Computed values

Crystal	Case	Method	Remark	Result
Al-doped ZnSe (F-43m, 6.9×10²⁰ cm⁻³, 3.12% of Zn sites substituted)	periodic array of neutral dopants, at the undoped r2SCAN lattice, no spin-orbit coupling	TASK on r2SCAN geometries	not checked against measurements; the sampled k-points may miss some valleys	Fermi energy above the conduction band edge for jellium doping of the pure host to the same electron density 1.044 eV
Te-doped GaP (F-43m, 7.7×10²⁰ cm⁻³, 3.12% of P sites substituted)	periodic array of neutral dopants, at the undoped r2SCAN lattice, no spin-orbit coupling	LAK on r2SCAN geometries	not checked against measurements	Fermi level position above the conduction band edge of the undoped host in the rigid-band approximation (RBA) at the same electron count 0.212 eV; rigid-band density of states at the Fermi level of the undoped host at the same electron concentration 5.9e+21 per eV per cm³
ZnSe (F-43m) with I on 6.25% of the Se sites (1.4×10²¹ cm⁻³)	periodic array of neutral dopants, at the undoped r2SCAN lattice, no spin-orbit coupling	LAK on r2SCAN geometries	not checked against measurements; the sampled k-points may miss some valleys	Fermi level position with respect to the conduction band edge (EF − Ec) 1.192 eV
BP:Sn (F-43m, [Sn] = 1.3×10²¹ cm⁻³, 3.12% of the B sublattice)	periodic array of neutral dopants, at the undoped r2SCAN lattice, no spin-orbit coupling	HSE06 on r2SCAN geometries	not checked against measurements	Fermi level position above the conduction band edge of the undoped host in the rigid-band approximation (RBA) at the same electron count 0.310 eV; rigid-band density of states at the Fermi level of the undoped host at the same electron concentration 6.9e+21 per eV per cm³
W-doped Zn2SnO4 (P4122), 12.5% W_Zn, 3.1×10²¹ cm⁻³	periodic array of neutral dopants, site beside 6 O, at the undoped r2SCAN lattice, site symmetry 2, no spin-orbit coupling	TASK on r2SCAN geometries	not checked against measurements	Fermi level position above the conduction band edge of the undoped host in the rigid-band approximation (RBA) at the same electron count 1.801 eV; rigid-band density of states at the Fermi level of the undoped host at the same electron concentration 3.8e+21 per eV per cm³
MgZnO2 (Pmc21) with H on 1.56% of the O sites (6.6×10²⁰ cm⁻³)	ordered alloy, periodic array of neutral dopants, site beside 2 Mg and 2 Zn, at the undoped r2SCAN lattice, site symmetry m, no spin-orbit coupling	LAK on r2SCAN geometries	not checked against measurements; another form is close in energy, and other methods may prefer it	Fermi energy above the conduction band edge for jellium doping of the pure host to the same electron density 0.741 eV
MgZnO2 in space group Pmc2₁ doped to 1.3×10²¹ cm⁻³ with Zr on the Mg sublattice (6.25% of sites)	ordered alloy, periodic array of neutral dopants, at the undoped r2SCAN lattice, no spin-orbit coupling	HSE06 on r2SCAN geometries	not checked against measurements	Fermi level position above the conduction band edge of the undoped host in the rigid-band approximation (RBA) at the same electron count 1.589 eV; rigid-band density of states at the Fermi level of the undoped host at the same electron concentration 3.3e+21 per eV per cm³
BAs (F-43m) with Se on 3.12% of the As sites (1.1×10²¹ cm⁻³)	periodic array of neutral dopants, at the undoped r2SCAN lattice, no spin-orbit coupling	LAK on r2SCAN geometries	not checked against measurements	Fermi energy above the conduction band edge for jellium doping of the pure host to the same electron density 0.292 eV